Ba$_{3}$FeMo$_{2}$O$_{12}$ [C2/c, No. 15] by DFT-r2SCAN => B$_{0}$ 64 GPa